With HSE12s+SOC, we obtain for the (010) surface of HfTi2N2 [Immm] (4.1 Å film) (remark: doubtful: it includes the strain energy of another functional's geometry) a surface energy per unit area of 2.10 J/m².
With PBEsol, we obtain for Zn<sub>2</sub>CaBaGe<sub>2</sub> [P-3m1] an incompressibility of 42 GPa.